{"formula": "Al2 As1 B2 N3", "sg": "Cm", "case": "(010) surface plane, 6.6-Å-thick slab", "xc": "HSE12s+SOC", "calculated direct gap Eg,dir [eV]": 1.734}